1. VCo3Zn2 (Cmmm): DFT (r2SCAN) compression modulus 165 GPa
2. layered antiperovskite Na4OI2: DFT (r2SCAN) compression modulus 24 GPa [experiment: bulk modulus 52 GPa (tetragonal)]
3. BaH2 (Pnma): DFT (r2SCAN) compression modulus 31 GPa
4. Y5AuSn3 (#193): DFT (r2SCAN) compression modulus 68 GPa